Computed values

PBEsol run on SnGe (P63mc), (10-10) surface, 3.7 Å film, hydrogen-capped finished: ionization potential (IP) = 4.83 eV
HSE06 run on MgO (magnesium oxide) (Fm-3m, cubic), (1 1 0) surface, 10.5 Å thick finished: electron affinity = 2.10 eV; vs measured: MgO (Fm-3m): electron affinity = 1.2 eV
PBE run on Ag(1 1 1) (Fm-3m, cubic), 7.2 Å thick finished: nearest-neighbor distance averaged over all atoms = 2.917 Å, slab thickness between the outermost nuclei = 4.751 Å, shortest interatomic distance = 2.917 Å
LDA+SOC run on fcc Pd(0 0 1), 3.9 Å thick finished: electron work function = 5.49 eV; vs measured: Pd (Fm-3m): work function = 5.12 eV (given as chemical potential of solid metal)
PBE+D3(BJ) run on CdSnP2 (cadmium tin phosphide) (R3m, rhombohedral), Sb substituting for Cd, 1-in-7 replacement finished: DOS within ~0.4 eV of EF = 0.175 states/eV per atom
HSE06@PBE run on GeSiO4 (C2221), (110) surface, 10.0 Å film finished: calculated band gap = 5.48 eV
PET-OMat-S (machine-learned potential) run on Ta2NbP3 (tantalum niobium phosphide) (P-62m, hexagonal) finished: bulk modulus = 197 GPa
HSE06@PBE run on NaSi2N3 (Cmc21), (110) surface, 9.5 Å film finished: electron affinity = 1.08 eV
PBE run on intermetallic GaBi(1 0 0) (P4/nmm, tetragonal), 11.7 Å thick finished: nearest-neighbor distance averaged over all atoms = 2.896 Å, slab thickness between the outermost nuclei = 9.424 Å, shortest interatomic distance = 2.838 Å
PBE run on GeSi4C(11-20) (P3m1, trigonal), 7.3 Å thick finished: DOS within ~0.2 eV of EF = 0.206 states/eV per atom
PBE run on ordered Hf0.5Zr0.5O2(1 1 0) (I41/a, tetragonal), 7.2 Å thick finished: nearest-neighbor distance averaged over all atoms = 2.020 Å, slab thickness between the outermost nuclei = 5.686 Å, shortest interatomic distance = 2.002 Å
r²SCAN run on AlB3P2Sb2 (Cmm2, orthorhombic), Se substituting for P, 1-in-8 replacement finished: unit-cell edge length a = 7.392 Å, unit-cell edge length b = 7.317 Å, c = 5.155 Å, mean distance between the dopant and its 4 nearest neighbours = 2.470 Å, relative change in volume per atom = 2.224 %
PET-OMat-S (machine-learned potential) run on InAlZnO4 (indium aluminum zinc oxide) (R3m, rhombohedral) finished: volume per atom = 11.6 Å^3/atom
LDA run on GeSi2N4 (Pm) finished: calculated largest eigenvalue gap in the neighborhood of the Fermi level = 3.861 eV, calculated HOMO-LUMO gap = 3.861 eV
PET-OMat-S (machine-learned potential) run on TiPdGe (titanium palladium germanide) (P31m, trigonal), neutral Ge vacancy (next to 3 Pd and 6 Ti), 27-atom host supercell, chemical potentials taken from the elemental phases finished: E_f = 2.57 eV
PBE run on InGaAlP3 (indium gallium aluminum phosphide) (Imm2, orthorhombic) finished: calculated largest eigenvalue gap in the neighborhood of the Fermi level = 1.536 eV, calculated HOMO-LUMO gap = 1.536 eV